Calculated properties

Within r2SCAN, tristrontium tungstate (Cc) is found to have a formation energy of -2.99 eV per atom. In migration by the vacancy mechanism in In2O3 (bixbyite, charge -3) was studied in r2SCAN (remark: not checked against measurements), where its barrier height for a single migration step of 3.36 Å (shortest jump length) equals 2.26 eV. Within r2SCAN, the (100) surface of Co2TiGe (Fm-3m) (ending in TiGe over 2 Co) is found to have a WF of 3.61 eV. A F atom occupying an O lattice site in ZnGaON (Pca2_1) was studied in HSE06, where its (+/0) thermodynamic transition level above the valence band edge equals 2.65 eV and its (+/0) thermodynamic transition level below the conduction band edge equals 0.03 eV. Within r²SCAN with HSE06 band edges, a H interstitial in Cu2ZnSnSeS3 (P1) is found to have a (+/-) thermodynamic transition level above the valence band edge of 0.98 eV and a (+/-) thermodynamic transition level below the conduction band edge of 0.18 eV. A N atom occupying a S lattice site in Ag2SnGeS4 (Pmn2_1) (on the 2a site, fractional coordinates 0, 0.66, 0.61) was studied in r²SCAN with HSE06 band edges, where its ZPL energy for electron capture by the 0 charge state equals 1.84 eV, its relaxation energy for electron capture in charge state 0 equals 0.36 eV, its ⟨ħω⟩ (e⁻ capture, initial q = 0) equals 34 meV, its lower bound on the electron–phonon coupling strength (Huang–Rhys S) for electron capture at defect charge 0 equals 10.6, its classical barrier for nonradiative electron capture in the 0 charge state equals 1.53 eV and its emission maximum assuming radiative electron capture by a center of charge 0 equals 1.48 eV. the Eu2PdH4(001) surface (Pnma) (outermost layer EuPdH, subsurface H) was studied in r2SCAN, where its vertical relaxation of surface hydrogen (negative towards the centre of the slab) equals -0.09 Å, its vertical relaxation of surface europium (negative towards the centre of the slab) equals -0.19 Å and its vertical relaxation of surface palladium (negative towards the centre of the slab) equals -0.28 Å. Within r²SCAN with HSE06 band edges, antisite Be on the Zn sublattice in BeZnGe2As4 (I-4) (growth conditions giving the lowest defect formation energy) is found to have a defect formation energy with EF halfway between the VBM and CBM of 0.00 eV. The neutral Sr vacancy in SrNb8O14 (Pbam) (Sr-rich limit) was studied in r2SCAN, where its defect formation energy (no ionic relaxation) equals 6.36 eV and its total moment difference (final − initial) equals 2 Bohr magnetons. Within r²SCAN with HSE06 band edges, the Si self-interstitial in Al4SiC4 (P6_3mc) (growth conditions giving the lowest defect formation energy) (remark: further charges may be stable) is found to have a defect formation energy with EF halfway between the VBM and CBM of 3.01 eV. Within r²SCAN with HSE06 band edges, In2O(PO4) (P-1) is found to have a p-type limit of EF − EV of 1.11 eV and an n-type Fermi-level limit below the conduction band edge of -0.05 eV. The (10-11) surface of NaPt3B (P6/mmm) (ending in Na over 3 Pt) was studied in r2SCAN, where its WF equals 3.56 eV. the strontium oxyorthosilicate(100) surface (I4/mcm) (outermost layer Sr, subsurface 2 O, from the bulk band edges) was studied in HSE06 (remark: The ionisation energy lies outside the usual range, so it may be wrong), where its ionisation energy equals 2.39 eV. the Ca3Ir(CN)3(0001) surface (P6_3/m) (outermost layer Ca3Ir(CN)3, subsurface Ca3Ir(CN)3, from the bulk band edges) was studied in HSE06, where its ionisation energy equals 3.48 eV. The complex formed by a F atom occupying an O lattice site and the O vacancy in ordered Hf0.5Zr0.5O2 (Pc) (modeled as an ordered alloy) was studied in PBE0, where its metastable (0/-) thermodynamic transition level above the valence band edge equals 5.48 eV, its metastable (-/2-) thermodynamic transition level above the valence band edge equals 5.49 eV and its metastable (2-/3-) thermodynamic transition level above the valence band edge equals 5.48 eV. Within r2SCAN, the SrIr(001) surface (Cmcm) (outermost layer SrIr, subsurface SrIr) is found to have an E_surf of 1.35 J/m². Within r²SCAN+rVV10 with HSE06 band edges, an In atom occupying a Cd lattice site in ordered Cd0.5Zn0.5Se (P-4m2) (growth conditions giving the lowest defect formation energy) is found to have a defect formation energy with EF halfway between the VBM and CBM of -0.25 eV. Within r2SCAN, the Ba3Zr2O7(100) surface (I4/mmm) (outermost layer Ba3Zr2O7, subsurface Ba3Zr2O7, from the bulk band edges) is found to have an ionisation energy of 4.54 eV. the W4Mo5(310) surface (I4/mmm) (outermost layer W2Mo, subsurface 3 Mo) was studied in r2SCAN, where its E_surf equals 3.70 J/m². Within r²SCAN with HSE06 band edges, a vanadium atom occupying a Ga lattice site in Ga3O3(PO4) (R3m) is found to have a 300 K emission peak width (FWHM) for capture of a VBM hole by the 0 charge state of 0.76 eV. Within r2SCAN, a substitutionally disordered alloy of In3Sc3WO12 (R-3) is found to have a formation energy of -2.73 eV per atom. ordered W0.75Mo0.25Se2 (P-6m2) was studied in r²SCAN+rVV10, where its nearest-neighbour Mo–Se distance equals 2.53 Å and its nearest-neighbour W–Se distance equals 2.53 Å. the orthorhombic antiperovskite Ba3GeO(010) surface (outermost layer half a layer of Ba, subsurface O, from the bulk band edges) was studied in HSE06, where its CBM depth below vacuum equals 1.15 eV. Antisite Nd on the Sc sublattice in Na3NdSc2Te6 (C2/m) (growth conditions giving the lowest defect formation energy) was studied in r²SCAN+rVV10 with HSE06 band edges, where its formation energy E_f of the defect with charge 0 for a Fermi level at the top of the valence band equals 0.15 eV. Within r2SCAN, a pair of O_P and P_O antisite defects in monazite neodymium(III) phosphate (charge: 0) is found to have a swap energy ΔE_swap for two nearby atoms of 17.03 eV. Within r²SCAN+rVV10, the (331) surface of vacancy-ordered double perovskite Cs2SnCl6 (Fm-3m) (ending in 2 Cl over CsCl) is found to have an E_surf of 0.20 J/m². the europium disilicide(001) surface (I4_1/amd) (outermost layer half a layer of Si, subsurface half a layer of Si and Eu) was studied in r2SCAN, where its vertical relaxation of surface silicon (negative towards the centre of the slab) equals 0.19 Å. The (11-20) surface of SiO2 (P6222) (ending in half a plane of Si over 2 O, from the bulk band edges) was studied in HSE06, where its CBM depth below vacuum equals 1.65 eV. In the lab, SiO2 (phase not stated) shows an electron affinity of 0.9 eV. Within r²SCAN+rVV10 with HSE06 band edges, a H interstitial in Cd4Te2SeS (I-42m) (growth conditions giving the lowest defect formation energy) (remark: further charges may be stable) is found to have a defect formation energy with EF halfway between the VBM and CBM of 1.20 eV. the nickel(110) surface (outermost layer half a layer of Ni, subsurface Ni) was studied in r2SCAN, where its WF equals 4.49 eV. In experiments on it, the work function is 5.04 eV (fcc, single crystal, (110) face, photoemission). Within r²SCAN with HSE06 band edges, a Co atom occupying a Cd lattice site in zincblende cadmium(II) sulfide is found to have an unpaired electron number in the q = +1 state of 4 and an unpaired electron number in the q = 0 state of 3. Within r2SCAN, the K2SrTa2O7(001) surface (I4/mmm) (outermost layer K, subsurface O, from the bulk band edges) is found to have an ionisation energy of 4.17 eV.